Computed values

According to r2SCAN, Ni2IrTe4 in C2/m has an interband part of Im ε(ω) at a photon energy of 3 eV of 11 and an interband part of Im ε(ω) at a photon energy of 5 eV of 7.6.

According to r2SCAN, Sr3Au2In4 in C2/m has an interband part of Im ε(ω) at a photon energy of 3 eV of 8.7 and an interband part of Im ε(ω) at a photon energy of 5 eV of 4.7.

According to r2SCAN, AuRh2Y2 in P4/mbm has an interband part of Im ε(ω) at a photon energy of 0.5 eV of 29, an interband part of Im ε(ω) at a photon energy of 0.75 eV of 23, an interband part of Im ε(ω) at a photon energy of 1 eV of 26, an interband part of Im ε(ω) at a photon energy of 1.25 eV of 28, an interband part of Im ε(ω) at a photon energy of 1.5 eV of 27 and an interband part of Im ε(ω) at a photon energy of 2 eV of 26.

At the r2SCAN level, Y2Fe3Ru in P63/mmc shows an interband part of Im ε(ω) at a photon energy of 0.5 eV of 58, an interband part of Im ε(ω) at a photon energy of 0.75 eV of 60, an interband part of Im ε(ω) at a photon energy of 1 eV of 50, an interband part of Im ε(ω) at a photon energy of 1.25 eV of 34, an interband part of Im ε(ω) at a photon energy of 1.5 eV of 30 and an interband part of Im ε(ω) at a photon energy of 2 eV of 20.

At the r2SCAN level, CaPt2SnSb in P21/m shows an interband part of Im ε(ω) at a photon energy of 0.5 eV of 47, an interband part of Im ε(ω) at a photon energy of 0.75 eV of 31, an interband part of Im ε(ω) at a photon energy of 1 eV of 26, an interband part of Im ε(ω) at a photon energy of 1.25 eV of 22, an interband part of Im ε(ω) at a photon energy of 1.5 eV of 18 and an interband part of Im ε(ω) at a photon energy of 2 eV of 13.

At the r2SCAN level, InYZn2 in Pmma shows an interband part of Im ε(ω) at a photon energy of 0.5 eV of 74, an interband part of Im ε(ω) at a photon energy of 0.75 eV of 47, an interband part of Im ε(ω) at a photon energy of 1 eV of 43, an interband part of Im ε(ω) at a photon energy of 1.25 eV of 30, an interband part of Im ε(ω) at a photon energy of 1.5 eV of 28 and an interband part of Im ε(ω) at a photon energy of 2 eV of 27.

At the r2SCAN level, La5N8Zr3 in R-3m shows an interband part of Im ε(ω) at a photon energy of 0.5 eV of 16, an interband part of Im ε(ω) at a photon energy of 0.75 eV of 5.0, an interband part of Im ε(ω) at a photon energy of 1 eV of 2.8, an interband part of Im ε(ω) at a photon energy of 1.25 eV of 1.7, an interband part of Im ε(ω) at a photon energy of 1.5 eV of 1.3 and an interband part of Im ε(ω) at a photon energy of 2 eV of 1.5.

According to r2SCAN, CuGe4Zr2 in Cmcm has an interband part of Im ε(ω) at a photon energy of 3 eV of 20 and an interband part of Im ε(ω) at a photon energy of 5 eV of 12.

At the r2SCAN level, Nb2Ru2Zn in Cmcm shows an interband part of Im ε(ω) at a photon energy of 3 eV of 28 and an interband part of Im ε(ω) at a photon energy of 5 eV of 12.

At the r2SCAN level, Ag3Ga2 in Pnma shows an interband part of Im ε(ω) at a photon energy of 3 eV of 6.3 and an interband part of Im ε(ω) at a photon energy of 5 eV of 3.6.

According to r2SCAN, AuP2PdSr2 in P-6m2 has an interband part of Im ε(ω) at a photon energy of 0.5 eV of 0.27, an interband part of Im ε(ω) at a photon energy of 0.75 eV of 13, an interband part of Im ε(ω) at a photon energy of 1 eV of 17, an interband part of Im ε(ω) at a photon energy of 1.25 eV of 7.1, an interband part of Im ε(ω) at a photon energy of 1.5 eV of 5.9 and an interband part of Im ε(ω) at a photon energy of 2 eV of 6.3.

At the r2SCAN level, Al7Pt4Y3 in C2/m shows an interband part of Im ε(ω) at a photon energy of 0.5 eV of 84, an interband part of Im ε(ω) at a photon energy of 0.75 eV of 55, an interband part of Im ε(ω) at a photon energy of 1 eV of 42, an interband part of Im ε(ω) at a photon energy of 1.25 eV of 34, an interband part of Im ε(ω) at a photon energy of 1.5 eV of 27 and an interband part of Im ε(ω) at a photon energy of 2 eV of 18.

At the r2SCAN level, Ga3PdSr in Cmcm shows an interband part of Im ε(ω) at a photon energy of 3 eV of 10 and an interband part of Im ε(ω) at a photon energy of 5 eV of 6.2.

According to r2SCAN, Ag5Au2Zn in Pbam has an interband part of Im ε(ω) at a photon energy of 3 eV of 2.5 and an interband part of Im ε(ω) at a photon energy of 5 eV of 4.3.

According to r2SCAN, B4ErV in Pbam has an interband part of Im ε(ω) at a photon energy of 3 eV of 13 and an interband part of Im ε(ω) at a photon energy of 5 eV of 9.3.

At the r2SCAN level, BBr3C2Gd4 in P21/m shows an interband part of Im ε(ω) at a photon energy of 3 eV of 4.2 and an interband part of Im ε(ω) at a photon energy of 5 eV of 4.6.

According to r2SCAN, CoGa5Zr3 in P-62m has an interband part of Im ε(ω) at a photon energy of 0.5 eV of 26, an interband part of Im ε(ω) at a photon energy of 0.75 eV of 16, an interband part of Im ε(ω) at a photon energy of 1 eV of 17, an interband part of Im ε(ω) at a photon energy of 1.25 eV of 22, an interband part of Im ε(ω) at a photon energy of 1.5 eV of 25 and an interband part of Im ε(ω) at a photon energy of 2 eV of 28.

According to r2SCAN, SiTi2Zn5 in Pbam has an interband part of Im ε(ω) at a photon energy of 0.5 eV of 47, an interband part of Im ε(ω) at a photon energy of 0.75 eV of 39, an interband part of Im ε(ω) at a photon energy of 1 eV of 31, an interband part of Im ε(ω) at a photon energy of 1.25 eV of 19, an interband part of Im ε(ω) at a photon energy of 1.5 eV of 19 and an interband part of Im ε(ω) at a photon energy of 2 eV of 19.

At the r2SCAN level, AuPdTa in Imm2 shows an interband part of Im ε(ω) at a photon energy of 0.5 eV of 27, an interband part of Im ε(ω) at a photon energy of 0.75 eV of 19, an interband part of Im ε(ω) at a photon energy of 1 eV of 17, an interband part of Im ε(ω) at a photon energy of 1.25 eV of 19, an interband part of Im ε(ω) at a photon energy of 1.5 eV of 28 and an interband part of Im ε(ω) at a photon energy of 2 eV of 21.

According to r2SCAN, CuGaNiTi in F-43m has an interband part of Im ε(ω) at a photon energy of 3 eV of 13 and an interband part of Im ε(ω) at a photon energy of 5 eV of 8.9.

At the r2SCAN level, In5PdPtSr in Imm2 shows an interband part of Im ε(ω) at a photon energy of 0.5 eV of 37, an interband part of Im ε(ω) at a photon energy of 0.75 eV of 35, an interband part of Im ε(ω) at a photon energy of 1 eV of 45, an interband part of Im ε(ω) at a photon energy of 1.25 eV of 47, an interband part of Im ε(ω) at a photon energy of 1.5 eV of 38 and an interband part of Im ε(ω) at a photon energy of 2 eV of 20.

At the r2SCAN level, AgAuCaSn in F-43m shows an interband part of Im ε(ω) at a photon energy of 0.5 eV of 46, an interband part of Im ε(ω) at a photon energy of 0.75 eV of 28, an interband part of Im ε(ω) at a photon energy of 1 eV of 21, an interband part of Im ε(ω) at a photon energy of 1.25 eV of 21, an interband part of Im ε(ω) at a photon energy of 1.5 eV of 40 and an interband part of Im ε(ω) at a photon energy of 2 eV of 15.

According to r2SCAN, FeRh3Ti8 in P4/mmm has an interband part of Im ε(ω) at a photon energy of 0.5 eV of 64, an interband part of Im ε(ω) at a photon energy of 0.75 eV of 54, an interband part of Im ε(ω) at a photon energy of 1 eV of 36, an interband part of Im ε(ω) at a photon energy of 1.25 eV of 35, an interband part of Im ε(ω) at a photon energy of 1.5 eV of 31 and an interband part of Im ε(ω) at a photon energy of 2 eV of 34.

At the r2SCAN level, B2Rh3Yb in P6/mmm shows an interband part of Im ε(ω) at a photon energy of 0.5 eV of 72, an interband part of Im ε(ω) at a photon energy of 0.75 eV of 33, an interband part of Im ε(ω) at a photon energy of 1 eV of 20, an interband part of Im ε(ω) at a photon energy of 1.25 eV of 20, an interband part of Im ε(ω) at a photon energy of 1.5 eV of 18 and an interband part of Im ε(ω) at a photon energy of 2 eV of 18.